Calculated properties

Task: estimate the PBEsol on HSE06 geometries result for the fluorine–aluminum complex (F_O–Al_Zr) in hafnium zirconate (HfZrO4) (Pc) (polar orthorhombic phase, Hf and Zr in alternate (001) planes, charge -1, spin 1/2, on the O site with 1 Hf and 2 Zr at a mean 2.11 Å, about C1 symmetry, nucleus: F with 1 Al at 1.93 Å, 1 Hf at 2.42 Å and 1 Zr at 2.47 Å, part of the defect, 2.47 Å from the atom with the most spin).
Answer: site spin magnetisation (Voronoi-cell integration) 0.046 electrons

Q: What does rev-vdW-DF2 give for SiCl4 on the Si-terminated tetragonal WSi2(112) surface at an initial O coverage of 2.4 atoms/nm² (supercell area of 1.24 nm²) (remark: the layer rearranges into a lower form than its reference)?
A: The max. Cl-Si bond length (adsorbate) is 2.04 Å.

Q: What does optB86b-vdW on r²SCAN geometries give for gallium diffusion by exchange with a vacancy in trinickel silicide (Ni3Si) (Pm-3m) (Ni sublattice, paired with V_Ni, rich limits at the elemental references or the onset of spontaneous vacancy formation, other compounds not considered) (remark: the same calculation in r2SCAN missed its lab check; an upper bound; diffusion in real samples may be far faster)?
A: The activation energy of diffusion with equilibrium vacancies, Ni-rich is 2.31 eV and the activation energy of diffusion with equilibrium vacancies, Si-rich is 1.71 eV.

Q: What does PBEsol ΔSCF on r²SCAN+rVV10 geometries give for an F atom (bonded to Ta of the surface; one of 4 alike) of reacted SF4 (split into S (on Ta) and 4 × F (on Ta)) on distorted form of the adsorbate-free c-TaN(100) surface (adsorbed at an areal density of 0.65/nm²) (remark: its lab check passed, but had no case like this; the thin slab distorts; the surface is metastable, as it has a lower form; the slab is probably too thin, so it may be 0.4 eV off; other products may be lower)?
A: The F 1s binding energy (referenced to the Fermi level, calibrated to one measured line) is 684.17 eV.

Q: What does LAK on r²SCAN geometries give for InGaZnO4 (space group R3m) with 4% Ti substitution on the In sublattice (4.9×10²⁰ cm⁻³) (crystalline, separate Ga and Zn layers, periodic dopants (q = 0), undoped r2SCAN cell, w/o SOC) (remark: not checked against measurements)?
A: The VBM shift upon doping, with host-core alignment is 0.004 eV, the spectral weight retained by the valence band edge is 99 %, the VBM weight on Ti is 0.0 %, the conduction-band shift ΔEc relative to the undoped crystal, aligned at the host cores is 0.018 eV, the Bloch character retained by the conduction band edge is 99 % and the atom-projected weight of Ti at the conduction band edge EC is 0.7 %.

Q: What does r2SCAN meta-GGA give for O at a vacancy trap on the B sublattice of zirconium boride (ZrB2) (P6/mmm) (remark: not checked against measurements)?
A: The log₁₀ cv for 50% O trapping at 100 °C (cv in vacancies per host atom) is -42.5, the log₁₀ cv for 50% O trapping at 400 °C (cv in vacancies per host atom) is -23.8 and the log₁₀ cv for 50% O trapping at 800 °C (cv in vacancies per host atom) is -15.1.

Task: estimate the RPBE//r²SCAN+rVV10 result for the reaction N2H4(g) → N2H3* + H* (dissociative adsorption; N2H3 goes to the Al atom and H to the N atom) at two top atoms that face each other across a trough (bare Al and bare N) on clean (10-10) AlN (cell area 1.23 nm²) (remark: not checked against measurements).
Answer: reactant adsorption energy (negative if bound) -1.81 eV and energy change on forming the product from the separated reactants -2.44 eV

Q: What does r2SCAN meta-GGA give for one helium atom captured by a single vacancy in elemental tantalum (Ta) (P4_2/mnm) (the lowest of the inequivalent Ta sites, vacancies in equilibrium, under 1 bar of He, if no compound forms) (remark: not checked against measurements)?
A: The log10 of the helium solubility (atoms per host atom) at 100 °C is -72.6, the log10 of the helium solubility (atoms per host atom) at 400 °C is -43.1 and the log10 of the helium solubility (atoms per host atom) at 800 °C is -29.3.

Q: What does HSE06 on r²SCAN geometries give for borosilicate glass with four B for every 15 Si, containing one interstitial Ca atom (defect charge 0, energetically preferred site of each cell, arithmetic mean over cells) (remark: not checked against measurements; the glass is a bond-switching model)?
A: The incorporation energy relative to an isolated Ca atom is -2.40 eV.

Q: What does PBEsol on rescaled r²SCAN geometries give for (111) cleavage of beryllium selenide (BeSe) (F-43m) (stepped cleavage, 7.31 × 7.31 Å surface cell, γ = 60°) (remark: not checked against measurements; may depend on the slab's thickness)?
A: The ideal work of separation to form two relaxed surfaces in the most favorable configuration found with r2SCAN is 1.647 J/m^2.

Q: What does r²SCAN ΔSCF on HSE06 geometries give for a Ga atom (bonded to 3 O at 1.80 to 1.83 Å and 1 F at 1.91 Å; bonded to the added F; 5.8 Å into the amorphous InGaZnO4 from the interface) at an O vacancy with added F (charge +1; 6.4 Å into the amorphous InGaZnO4 from the interface) in a stack of amorphous SiO2 on amorphous InGaZnO4 (remark: atoms' shifts narrowly missed their lab check; one small model of the interface)?
A: The Ga 2p chemical shift relative to the same atom in the absence of the defect is 0.88 eV.

Q: What does dielectric-dependent range-separated hybrid r²SCAN give for As_Ga in free-standing monolayer GaSe (remark: such values missed their lab check)?
A: The (+2/+1) level relative to the valence band maximum is 0.46 eV, the (+2/+1) level's depth below the conduction band minimum is 3.28 eV, the ε(+2/+1) − E_vac is -6.34 eV, the (+1/0) level relative to the valence band maximum is 1.08 eV, the (+1/0) level's depth below the conduction band minimum is 2.65 eV and the ε(+1/0) − E_vac is -5.71 eV.

Task: estimate the DFT (PBEsol) result for O migration along the fcc Al Σ11 (113)[1-10] symmetric tilt GB (remark: the same calculation in r2SCAN missed its lab check).
Answer: interstitial O migration energy along [1-10] 0.69 eV and interstitial O migration energy along [33-2] 0.88 eV

Q: What does CCSD(T)//ωB97X-D3(BJ) give for the Cl-loss channel forming NbFCl3⁻ in DEA to gaseous NbFCl4 (remark: not checked against measurements; a large triples correction)?
A: The thermochemical threshold at 0 K is 0.75 eV.

Task: estimate the r²SCAN-D4/SMD//B3LYP-D4 result for the aqueous cleavage of the Si-H bond of Si(GeH3)3-H (a cluster model of SiGe) by NH2O⁻ (3 further explicit waters, etchant at 1 mol/L, associative path) (remark: this method missed its lab check; the vibrations don't confirm a saddle).
Answer: Gibbs free energy change at 25 °C from the separated reactants to transition state 1 (Si-O bond-forming step) 33.5 kJ mol⁻¹

Q: What does rev-vdW-DF2 give for the surface reaction RuO(CH2CHCHCH2)_ads → Ru(CH2CHCHCH2)_ads + O_ads on Ru(10-15) with 8.9 × 10¹⁴ cm⁻² of preadsorbed O (supercell area of 1.35 nm²) (remark: this method missed its lab check on clean surfaces' barriers; the layer rearranges into a higher form than its reference, and a lower one may exist; the search may have missed a lower arrangement of the layer; the clean surface was searched harder than the layer; it binds differently on the clean surface)?
A: The TS energy shift, covered minus clean surface, gas-referenced is 3.26 eV.